Calculated properties

compound & system & method & remark & Gibbs adsorption energy within the harmonic approximation at 200 °C and 10 Pa [eV] & Gibbs adsorption energy within the harmonic approximation at 300 °C and 10 Pa [eV] & Gibbs adsorption energy within the harmonic approximation at 400 °C and 10 Pa [eV] \\
\hline
PhEt adsorbed on Ru(10-15) & PhEt: ethylbenzene & rev-vdW-DF2 & this method missed its lab check on binding energies & -1.35 & -1.06 & -0.78 \\
MoOF2/Mo(110) adsorption system & - & optB88-vdW//rev-vdW-DF2 & the same calculation in rev-vdW-DF2 missed its lab check on binding energies; some starts fell apart, so it may be short-lived & -3.00 & -2.71 & -2.43 \\
Mo((CH3)3CN)2(N(CH3)2)2 adsorbed on Mo/Si-terminated tetragonal MoSi2(110) & - & rev-vdW-DF2 & this method missed its lab check on binding energies & -1.23 & -0.82 & -0.41 \\